Simulation summary

According to DFT-LDA, BaHgGa₂Al in I4̄m2 has an enthalpy of formation of -0.45 eV per atom.